Simulation summary

## Sn2NbBa3O9 (#164)
TASK results
theoretical band-gap energy: 0.00 eV

## ZnBeS2 (#31)
PET-OMat-S (machine-learned potential) results
remark: without LO-TO splitting
highest Γ-point phonon frequency: 572 cm⁻¹

## ordered Si0.5Ge0.5S2 (#4)
rVV10 results
modulus of rigidity (Hill average): 9.59 GPa
VRH Young's modulus: 24.70 GPa
highest phonon frequency at q = 0 for the cell used in the calculation: 535.1 cm⁻¹
SiS2–GeS2 mixing energy (P21/c endmembers as reference): 0.306 meV atom⁻¹
Hill-averaged Poisson ratio: 0.287

## ringwoodite (magnesium orthosilicate)
HSE06 hybrid DFT results
theoretical largest energy gap near the Fermi level: 6.994 eV
theoretical HOMO-LUMO energy gap ΔE_HL: 6.994 eV
experimental value: Mg2SiO4 (forsterite, Pnma): band gap 8.4 eV (single crystal)

## ordered In0.5Ga0.5N (#6), lead dopant on an indium site (PbIn) (site 2 of 3), 1-in-6 replacement
HSE06 hybrid DFT results
energy of substitution: 2.59 eV

## Mg6STe3Se2 (#12)
HSE06 hybrid DFT results
calculated density: 4.376 g/cc
mean nearest-neighbour (NN) spacing: 2.710 angstrom
lattice parameter a: 6.955 angstrom
b lattice parameter: 12.04 angstrom
lattice constant c: 6.887 angstrom
angle β between the conventional lattice vectors a and c: 109.0 °

## AlGa2AsSb2 (#3), phosphorus dopant on an antimony site (PSb) (site 3 of 3), 1-in-8 replacement
DFT-LDA results
remark: doubtful: it includes the strain energy of another functional's geometry
energy of substitution: -0.50 eV

## YBr3 (yttrium bromide), neutral bromine antisite on the yttrium site (BrY) in a sheet, calculated in a cell of 32 atoms
r2SCAN meta-GGA results
ionization energy: 7.03 eV